Computed values

At the HSE06 ΔSCF on r2SCAN geometries level, a Zn atom (neighbours O at 1.93, 1.99 and 2.13 Å; H at 1.61 Å; nearest metal Ga at 2.69 Å; 1.61 Å from the defect) at an O vacancy holding one H (charge -1; as H on metal; the missing O was bonded to 1 Ga and 3 Zn; nearest metals Ga at 1.6 Å, Zn at 1.8 Å, Zn at 2.1 Å, Zn at 2.7 Å and Ga at 3.2 Å) in Ga-Zn-O in the amorphous phase (Ga:Zn at. ratio 1:5) (remark: not checked against measurements; a learned potential made the glass; metals trap two of the electrons, and in HSE06 such forms are almost never as stable as charge +1; without the cell's charged background, about 0.2 eV higher per unit of positive charge) shows a Zn 2p XPS binding energy shift vs. the mean over Zn atoms in the defect-free film of 0.38 eV.